With rVV10, we obtain for PbGe₁₂Si₃ (#156) a mean density of states in a window of roughly ±0.4 eV centred on E_F of 0.129 states/eV per atom.
With PBEsol, we obtain for MgYAgAu (#139) a mean density of states in a window of roughly ±0.4 eV centred on E_F of 0.563 states/eV per atom, a highest Gamma-point phonon wavenumber of the calculated cell of 228.8 cm-1 and a ΔH_mix relative to MgYAu₂ (P4/mmm) and MgYAg₂ (P4/mmm) of -9.740 meV/atom.
With r2SCAN+SOC, we obtain for W2TiMoTe8 (P-6m2) (+1.5% uniaxial strain along [11-20]) a mean density of states in a window of roughly ±0.4 eV centred on E_F of 0.217 states/eV per atom.
Calculations on ZrNb2ReS8 (P3m1) with optPBE-vdW yield a mean density of states in a window of roughly ±0.4 eV centred on E_F of 0.610 states/eV per atom and a maximum site-projected spin moment of 0.065 Bohr magnetons.
With r2SCAN, we obtain for La4Ni4As2SbP (Imm2) a mean density of states in a window of roughly ±0.4 eV centred on E_F of 0.492 states/eV per atom and a highest Gamma-point phonon wavenumber of the calculated cell of 326.8 cm-1.
Calculations on Nb₃Mn₂Pd (#123) with r2SCAN yield a mean density of states in a window of roughly ±0.4 eV centred on E_F of 0.600 states/eV per atom.
With LDA, we obtain for Ti₂Bi₅Se₁₂ (#12) a mean density of states in a window of roughly ±0.4 eV centred on E_F of 0.333 states/eV per atom.
Calculations on TaNiGe (#62) with vdW-DF3-opt2 yield a mean density of states in a window of roughly ±0.4 eV centred on E_F of 0.555 states/eV per atom.